gamma-tellurium dioxide [P2₁2₁2₁], (100)-oriented surface, 4.3 Å thick by GGA-PBEsol → surface energy 0.2 J/m²
trigonal K₂Mg₂Si₂O₇ [P3̄1m], (101̄0)-oriented surface, 8.8 Å thick by GGA-PBEsol → surface energy 0.8 J/m²
Ta2NbW3 [Cmmm], (010) surface, 13.6 Å film by MACE-MPA-0 (machine-learned potential) → surface energy 2.9 J/m²
tetragonal AgCuAl₂Se₄ [I4̄2m], (100)-oriented surface, 5.6 Å thick by GGA-PBEsol → surface energy 0.9 J/m²
orthorhombic ordered Ta₀.₅Nb₀.₅W₃ [Imm2], (010)-oriented surface, 11.2 Å thick by HSE12s (remark: doubtful: it includes the strain energy of another functional's geometry) → surface energy 3.6 J/m²
monoclinic ordered Mg₀.₄Cd₀.₆S₀.₂Te₀.₈ [Cm], (010)-oriented surface, 4.5 Å thick by GGA-PBEsol → surface energy 0.3 J/m²
triclinic Ti₅Mo [P1̄], (001)-oriented surface, 6.6 Å thick by GGA-PBEsol → surface energy 2.0 J/m²
cubic CrCo₃ [Pm3̄m], (111)-oriented surface, 6.0 Å thick by MEAM (force field) → surface energy 1.8 J/m²